First-principles data

Compound  Space group  Theory  Remark  Total-energy difference E − E_P4/nbm [meV/atom]
HfTiO₄  No. 18  DFT-PBE  doubtful: it includes the strain energy of another functional's geometry  -6.950